Computed values

Formula & Space group & System & Theory & Effective mass of electrons [m_0] \\
\hline
AlSiGeTaO$_8$ & #119 & under biaxial strain of +1% in the (001) plane, other dimensions fixed & GLLB-SC & 1.29 \\